crystal  case  functional  remark  reaction energy (from the separated reactants to the adsorbed products) [eV]
bare ruthenium(0001)  reaction Ru(tmm)(CO)3 → Ru(tmm)(CO)2* + CO* (Ru(tmm)(CO)3 = tricarbonyl(trimethylenemethane)ruthenium) at a full inhibitor layer of pinacolborane (bound by HBpin → BC6H12O2* + ½ H2; 2.5 per nm²), less one molecule per cell,, lateral cell area: 1.57 nm²  r2SCAN+rVV10  not checked against measurements  -4.21